{"formula": "CsGeI2Br", "sg": "Pmmm", "case": "+2% biaxial strain in the (001) plane", "xc": "PET-OMAD-S (machine-learned potential)", "volume [Å³/atom]": 38.3}